- InGaZnO4 (amorphous, quench rate = 3 K/ps), O atom (bonded to 1 In, 1 Ga and 2 Zn; to 1 In, 1 Ga and 1 Zn without the defect; 3.87 Å from the defect) at an O vacancy (charge +2; the missing O was bonded to 2 Ga and 2 Zn; nearest metals Ga at 2.1 Å, Zn at 2.2 Å, Zn at 2.3 Å, Ga at 2.3 Å and In at 3.4 Å): LAK on r2SCAN geometries (remark: such values missed their lab check; a learned potential made the glass; the sign means little, as η is near 1) C_Q (e²qQ/h) of ¹⁷O -2.82 MHz